Calculations on Hg substituting for Na in rock-salt NaBr (Fm-3m) (1 in 16) with DFT (PBEsol) yield a ΔE_sub of 3.31 eV.
Calculations on P substituting for Se (next to 3 Ga) in In3GaTe2Se2 (P3m1) (1 in 8) with DFT-LDA (remark: doubtful: it includes the strain energy of another functional's geometry) yield a ΔE_sub of 1.04 eV.
Calculations on Sn substituting for Al (next to 1 As and 3 Sb) in Al3Sb2As (P3m1) (1 in 12) with PET-OMat-S (machine-learned potential) yield a ΔE_sub of 0.83 eV.
Calculations on the Fe_Mo defect in NbMoSe₂Te₂ (P3m1) (on 1 of 4 sublattice sites) with PET-OMat-S (machine-learned potential) (remark: doubtful: it includes the strain energy of another functional's geometry) yield a ΔE_sub of 1.66 eV.
Calculations on the P_C defect in NbMo₂CN₂ (P3m1) (on 1 of 4 sublattice sites) with DFT (PBE) yield a ΔE_sub of 1.03 eV.
With SevenNet-l3i5+D3(BJ) (machine-learned potential), we obtain for the As_Se defect in InGa₃SeS₃ (P3m1) (on 1 of 4 sublattice sites) a ΔE_sub of 1.43 eV.
Calculations on the Sn_In defect in InGaAlAs₃ (P3m1) (on 1 of 4 sublattice sites) with SCAN (remark: doubtful: it includes the strain energy of another functional's geometry) yield a ΔE_sub of 1.17 eV.
With DFT (PBEsol), we obtain for the Cd_In defect (next to 12 In) in AuAg₄In₃ (P6̄m2) (on 1 of 12 sublattice sites) a ΔE_sub of -0.01 eV.